r2SCAN run on NiGe2 (nickel digermanide) (Cmce), N interstitial defect (N_i) finished: binding energy of a single interstitial N atom = -1.57 eV, ΔV on adding one N atom = 11.1 Å^3, net spin moment change of the simulation cell after inserting one nitrogen atom = 0.00 μ_B
HSE06 run on melilite-type Ba2MgGe2O7 finished: calculated smallest direct band-gap energy Eg,dir = 5.66 eV, theoretical density = 4.71 g/cc, ΔE vs. competing phases = -19 meV/atom
r2SCAN run on WPt(100) (P4/mmm) finished: specific surface energy = 2.69 J/m^2
r2SCAN run on yavapaiite-type BaGe(PO4)2 (C2/m) finished: theoretical density = 4.24 g/cc, ΔE vs. competing phases = -39 meV/atom, cohesive energy of the solid = 5.51 eV/atom